Simulation summary

LAK on r2SCAN geometries gives an O atom (bonded to 3 Ga at 1.85 to 1.89 Å) in amorphous gallium zinc oxide with an atomic Ga:Zn ratio of 2:1 (defect-free, quenched sample 6) (remark: such values missed their lab check; a learned potential made the glass) a quadrupole coupling C_Q of ¹⁷O of 5.48 MHz.